Computed values

formula, symmetry, system, theory, result
Sr2Rh3PdGe4, P-4m2, "neutral H interstitial, 30-atom cell, from the pure elements", r2SCAN, defect formation enthalpy ΔHf 0.22 eV
trigonal Sc2MnRh3, P-3m1, -, AM05, density of states N(E) averaged over approximately EF ± 0.2 eV 0.292 states/eV per atom; spin polarisation of the electronic states near the Fermi level 22.26 %; maximum local spin moment 3.835 Bohr magnetons
orthorhombic Au6Ag2Ge (010) surface, Cmmm, film thickness 7.0 Å, r2SCAN, vacuum work function 4.88 eV
tetragonal IrPt3 (100) surface, P4/nmm, film thickness 8.2 Å, HSE06, vacuum work function 5.34 eV